An ordered alloy with B substituting for 1 of 8 N atoms in titanium nitride (Fm-3m) (neutral Ti8N7B cell of symmetry Fm-3m, in tension along [100], other stresses relaxed) was studied in r2SCAN, where its shortest interatomic distance d(Ti–N) at the highest stress for pairs that were neighbours before straining equals 2.05 Å, its max. Ti-N interatomic distance at max. stress (zero-strain neighbor list) equals 2.66 Å, its shortest interatomic distance d(Ti–B) at the highest stress for pairs that were neighbours before straining equals 2.12 Å and its max. Ti-B interatomic distance at max. stress (zero-strain neighbor list) equals 2.24 Å.